{"formula": "Cu2Au7Al2", "sg": "Immm", "xc": "DFT-r2SCAN", "number of electrons in occupied 3d states per Cu atom": 9.8, "band center ε_3d − EF of occupied Cu states [eV]": -2.90, "number of electrons in occupied 5d states per Au atom": 9.7, "band center ε_5d − EF of occupied Au states [eV]": -4.80, "number of electrons in occupied 3p states per Al atom": 2.5, "band center ε_3p − EF of occupied Al states [eV]": -4.47}
{"formula": "lanthanum ruthenium rhodium boride (LaRuRh2B)", "sg": "P4/mmm, #123", "xc": "DFT-r2SCAN", "number of electrons in occupied 5d states per La atom": 2.2, "band center ε_5d − EF of occupied La states [eV]": -2.51, "number of electrons in occupied 4f states per La atom": 0.3, "band center ε_4f − EF of occupied La states [eV]": -1.71, "number of electrons in occupied 4d states per Ru atom": 7.3, "band center ε_4d − EF of occupied Ru states [eV]": -1.82}
{"formula": "MgGaIO6", "sg": "P-31c, #163", "xc": "DFT-r2SCAN", "number of electrons in occupied 2p states per O atom": 5.0, "centroid of the occupied O 2p PDOS (E_VBM = 0) [eV]": -2.38}
{"formula": "Ni7GaAs2", "sg": "I4/mmm", "xc": "DFT-r2SCAN", "number of electrons in occupied 3d states per Ni atom": 8.9, "band center ε_3d − EF of occupied Ni states [eV]": -2.04, "number of electrons in occupied 4s states per Ga atom": 1.3, "band center ε_4s − EF of occupied Ga states [eV]": -7.75, "number of electrons in occupied 4p states per Ga atom": 2.6, "band center ε_4p − EF of occupied Ga states [eV]": -4.16}
{"formula": "Rb3Nb3O6(BO3)2", "sg": "P31m, #157", "xc": "DFT-r2SCAN", "number of electrons in occupied 2p states per O atom": 4.9, "centroid of the occupied O 2p PDOS (E_VBM = 0) [eV]": -2.29}
{"formula": "rubidium potassium silver bromide (RbK2AgBr4)", "sg": "Cmcm, #63", "xc": "r2SCAN+rVV10", "number of electrons in occupied 4p states per Rb atom": 6.0, "centroid of the occupied Rb 4p PDOS (E_VBM = 0) [eV]": -9.61, "number of electrons in occupied 3p states per K atom": 6.0, "centroid of the occupied K 3p PDOS (E_VBM = 0) [eV]": -11.91, "number of electrons in occupied 4d states per Ag atom": 9.9, "centroid of the occupied Ag 4d PDOS (E_VBM = 0) [eV]": -1.96}
{"formula": "calcium phosphide (CaP3)", "sg": "P-1, #2", "xc": "DFT-r2SCAN", "number of electrons in occupied 3p states per P atom": 3.7, "band center ε_3p − EF of occupied P states [eV]": -4.09}
{"formula": "Pd-Pt-Cu compound Pd2Pt2Cu", "sg": "Immm, #71", "xc": "DFT-r2SCAN", "number of electrons in occupied 4d states per Pd atom": 9.3, "band center ε_4d − EF of occupied Pd states [eV]": -2.75, "number of electrons in occupied 5d states per Pt atom": 9.0, "band center ε_5d − EF of occupied Pt states [eV]": -3.08, "number of electrons in occupied 3d states per Cu atom": 9.7, "band center ε_3d − EF of occupied Cu states [eV]": -2.19}
{"formula": "Pd-Zn-In compound Pd2ZnIn", "sg": "P4/mmm, #123", "xc": "DFT-r2SCAN", "number of electrons in occupied 5p states per In atom": 2.3, "band center ε_5p − EF of occupied In states [eV]": -3.92}
{"formula": "Sc-Hf-Ga compound Sc5HfGa6", "sg": "Immm, #71", "xc": "DFT-r2SCAN", "number of electrons in occupied 4p states per Ga atom": 2.3, "band center ε_4p − EF of occupied Ga states [eV]": -2.98}
{"formula": "La4AuAsS2", "sg": "P2/m, #10", "xc": "r2SCAN+rVV10", "number of electrons in occupied 4s states per As atom": 1.5, "band center ε_4s − EF of occupied As states [eV]": -10.38, "number of electrons in occupied 4p states per As atom": 3.7, "band center ε_4p − EF of occupied As states [eV]": -2.39, "number of electrons in occupied 3p states per S atom": 4.5, "band center ε_3p − EF of occupied S states [eV]": -4.38}
{"formula": "TlCoTc2O8", "sg": "C2/m", "xc": "r2SCAN+U", "number of electrons in occupied 4d states per Tc atom": 4.3, "band center ε_4d − EF of occupied Tc states [eV]": -7.21, "number of electrons in occupied 2p states per O atom": 4.7, "band center ε_2p − EF of occupied O states [eV]": -5.31}
{"formula": "SrMgF4", "sg": "Cmc21", "xc": "DFT-r2SCAN", "number of electrons in occupied 2p states per F atom": 5.8, "centroid of the occupied F 2p PDOS (E_VBM = 0) [eV]": -1.14}
{"formula": "K4Fe4(PO4)5", "sg": "Cc, #9", "xc": "r2SCAN+U", "number of electrons in occupied 3p states per K atom": 6.0, "centroid of the occupied K 3p PDOS (E_VBM = 0) [eV]": -13.26, "number of electrons in occupied 3d states per Fe atom": 5.8, "centroid of the occupied Fe 3d PDOS (E_VBM = 0) [eV]": -6.61, "number of electrons in occupied 3p states per P atom": 1.0, "centroid of the occupied P 3p PDOS (E_VBM = 0) [eV]": -6.94}
{"formula": "holmium ruthenium phosphide (HoRu2P2)", "sg": "I4/mmm, #139", "xc": "DFT-r2SCAN", "number of electrons in occupied 5d states per Ho atom": 2.2, "band center ε_5d − EF of occupied Ho states [eV]": -3.45, "number of electrons in occupied 4d states per Ru atom": 7.4, "band center ε_4d − EF of occupied Ru states [eV]": -3.30, "number of electrons in occupied 3p states per P atom": 3.4, "band center ε_3p − EF of occupied P states [eV]": -5.61}
{"formula": "strontium cobalt ruthenium phosphide (SrCoRuP2)", "sg": "I-4m2, #119", "xc": "DFT-r2SCAN", "number of electrons in occupied 3d states per Co atom": 8.0, "band center ε_3d − EF of occupied Co states [eV]": -2.13, "number of electrons in occupied 4d states per Ru atom": 7.5, "band center ε_4d − EF of occupied Ru states [eV]": -3.57, "number of electrons in occupied 3p states per P atom": 3.8, "band center ε_3p − EF of occupied P states [eV]": -4.56}
{"formula": "NiPd4AlAs", "sg": "P4/mmm", "xc": "DFT-r2SCAN", "number of electrons in occupied 3d states per Ni atom": 8.9, "band center ε_3d − EF of occupied Ni states [eV]": -1.27, "number of electrons in occupied 4d states per Pd atom": 9.2, "band center ε_4d − EF of occupied Pd states [eV]": -3.54, "number of electrons in occupied 3p states per Al atom": 2.1, "band center ε_3p − EF of occupied Al states [eV]": -4.14}
{"formula": "indium gallium germanide (In2Ga2Ge)", "sg": "P4/mbm, #127", "xc": "DFT-r2SCAN", "number of electrons in occupied 5s states per In atom": 1.3, "band center ε_5s − EF of occupied In states [eV]": -4.10, "number of electrons in occupied 5p states per In atom": 1.5, "band center ε_5p − EF of occupied In states [eV]": -3.93, "number of electrons in occupied 4s states per Ga atom": 1.2, "band center ε_4s − EF of occupied Ga states [eV]": -5.69}
{"formula": "strontium zinc gallium germanide (SrZn2GaGe)", "sg": "Imm2, #44", "xc": "DFT-r2SCAN", "number of electrons in occupied 4s states per Ge atom": 1.5, "band center ε_4s − EF of occupied Ge states [eV]": -8.71, "number of electrons in occupied 4p states per Ge atom": 3.7, "band center ε_4p − EF of occupied Ge states [eV]": -2.90}
{"formula": "Ba-Au-Ga compound Ba3Au4Ga4", "sg": "Immm, #71", "xc": "DFT-r2SCAN", "number of electrons in occupied 5p states per Ba atom": 6.0, "band center ε_5p − EF of occupied Ba states [eV]": -13.71, "number of electrons in occupied 5d states per Au atom": 9.7, "band center ε_5d − EF of occupied Au states [eV]": -4.84, "number of electrons in occupied 4s states per Ga atom": 1.5, "band center ε_4s − EF of occupied Ga states [eV]": -5.99}
{"formula": "V-Pt-Sn compound V6PtSn", "sg": "Pm-3, #200", "xc": "DFT-r2SCAN", "number of electrons in occupied 3d states per V atom": 4.0, "band center ε_3d − EF of occupied V states [eV]": -1.66, "number of electrons in occupied 5d states per Pt atom": 8.7, "band center ε_5d − EF of occupied Pt states [eV]": -4.55, "number of electrons in occupied 5s states per Sn atom": 1.3, "band center ε_5s − EF of occupied Sn states [eV]": -8.90}
{"formula": "Rh-Hf-In compound Rh2HfIn", "sg": "I4/mmm, #139", "xc": "DFT-r2SCAN", "number of electrons in occupied 5p states per In atom": 2.3, "band center ε_5p − EF of occupied In states [eV]": -3.70}
{"formula": "rubidium iron molybdenum oxide (RbFeMo2O8)", "sg": "P-3, #147", "xc": "r2SCAN+U", "number of electrons in occupied 2p states per O atom": 4.8, "centroid of the occupied O 2p PDOS (E_VBM = 0) [eV]": -1.87}
{"formula": "RbNbTeO6", "sg": "Imma, #74", "xc": "DFT-r2SCAN", "number of electrons in occupied 4p states per Rb atom": 6.0, "centroid of the occupied Rb 4p PDOS (E_VBM = 0) [eV]": -8.70, "number of electrons in occupied 4d states per Nb atom": 2.5, "centroid of the occupied Nb 4d PDOS (E_VBM = 0) [eV]": -3.46, "number of electrons in occupied 5s states per Te atom": 0.6, "centroid of the occupied Te 5s PDOS (E_VBM = 0) [eV]": -9.58}
{"formula": "Y-Cu-Pb compound YCuPb", "sg": "P63mc, #186", "xc": "DFT-r2SCAN", "number of electrons in occupied 6p states per Pb atom": 3.3, "band center ε_6p − EF of occupied Pb states [eV]": -2.74}
{"formula": "Sc4Rh7Sn6", "sg": "Im-3m", "xc": "DFT-r2SCAN", "number of electrons in occupied 5p states per Sn atom": 2.8, "band center ε_5p − EF of occupied Sn states [eV]": -3.18}
{"formula": "FrH2Cl3", "sg": "C2/c, #15", "xc": "r2SCAN+rVV10", "number of electrons in occupied 1s states per H atom": 0.5, "centroid of the occupied H 1s PDOS (E_VBM = 0) [eV]": -4.80, "number of electrons in occupied 3p states per Cl atom": 5.5, "centroid of the occupied Cl 3p PDOS (E_VBM = 0) [eV]": -1.31}
{"formula": "LaYMg2Ni8", "sg": "R3m", "xc": "DFT-r2SCAN", "number of electrons in occupied 3d states per Ni atom": 8.9, "band center ε_3d − EF of occupied Ni states [eV]": -1.73}
{"formula": "Ru-Pd-Al compound RuPdAl2", "sg": "P4/mmm, #123", "xc": "DFT-r2SCAN", "number of electrons in occupied 4d states per Ru atom": 7.7, "band center ε_4d − EF of occupied Ru states [eV]": -2.78, "number of electrons in occupied 4d states per Pd atom": 9.3, "band center ε_4d − EF of occupied Pd states [eV]": -4.62, "number of electrons in occupied 3p states per Al atom": 2.1, "band center ε_3p − EF of occupied Al states [eV]": -4.61}
{"formula": "potassium silver tin chloride (K2AgSnCl8)", "sg": "P-1, #2", "xc": "r2SCAN+rVV10", "number of electrons in occupied 3p states per K atom": 6.0, "centroid of the occupied K 3p PDOS (E_VBM = 0) [eV]": -11.75, "number of electrons in occupied 4d states per Ag atom": 9.5, "centroid of the occupied Ag 4d PDOS (E_VBM = 0) [eV]": -3.07, "number of electrons in occupied 5s states per Sn atom": 1.1, "centroid of the occupied Sn 5s PDOS (E_VBM = 0) [eV]": -8.52}
{"formula": "doubly ordered perovskite NaYNiWO6", "xc": "r2SCAN+U", "number of electrons in occupied 2p states per O atom": 5.0, "centroid of the occupied O 2p PDOS (E_VBM = 0) [eV]": -2.54}
{"formula": "Ti2PtGa", "sg": "P4/mmm", "xc": "DFT-r2SCAN", "number of electrons in occupied 4p states per Ga atom": 2.6, "band center ε_4p − EF of occupied Ga states [eV]": -3.27}